{"formula": "trigonal Cu₂IrHf₃", "sg": "P3̄m1", "xc": "r2SCAN", "Re εr at 633 nm wavelength": -7.9, "imaginary part of the dielectric function at 633 nm": 17}
{"formula": "Au5In", "sg": "C2/m", "xc": "r2SCAN", "Re εr at 633 nm wavelength": -13, "imaginary part of the dielectric function at 633 nm": 8.6}
{"formula": "cubic Zn₄Rh₄Ba₃", "sg": "I4̄3m", "xc": "r2SCAN", "Re εr at 633 nm wavelength": -3.4, "imaginary part of the dielectric function at 633 nm": 17}
{"formula": "Zr2TiRh2In3", "sg": "Amm2", "xc": "r2SCAN", "Re εr at 633 nm wavelength": -2.0, "imaginary part of the dielectric function at 633 nm": 24}
{"formula": "orthorhombic AgCu₄Pd", "sg": "Cmmm", "xc": "r2SCAN", "Re εr at 633 nm wavelength": -10, "imaginary part of the dielectric function at 633 nm": 13}
{"formula": "orthorhombic Ir₅TaZr₆", "sg": "Cmmm", "xc": "r2SCAN", "Re εr at 633 nm wavelength": -5.0, "imaginary part of the dielectric function at 633 nm": 26}
{"formula": "Co2NiGa8", "sg": "Cmmm", "xc": "r2SCAN", "Re εr at 633 nm wavelength": 0.65, "imaginary part of the dielectric function at 633 nm": 15}
{"formula": "orthorhombic In₂Au₅Pd", "sg": "Pbam", "xc": "r2SCAN", "Re εr at 633 nm wavelength": -7.2, "imaginary part of the dielectric function at 633 nm": 12}
{"formula": "C15 Be₂Ta", "xc": "r2SCAN", "Re εr at 633 nm wavelength": -7.1, "imaginary part of the dielectric function at 633 nm": 16}
{"formula": "orthorhombic AlAu₅Cu₂", "sg": "Pbam", "xc": "r2SCAN", "Re εr at 633 nm wavelength": -12, "imaginary part of the dielectric function at 633 nm": 6.8}
{"formula": "Sc8RuIr2", "sg": "C2/m", "xc": "r2SCAN", "Re εr at 633 nm wavelength": 5.5, "imaginary part of the dielectric function at 633 nm": 18}
{"formula": "rhombohedral InPd₆Ba₂As", "sg": "R3̄m", "xc": "r2SCAN", "Re εr at 633 nm wavelength": 2.7, "imaginary part of the dielectric function at 633 nm": 16}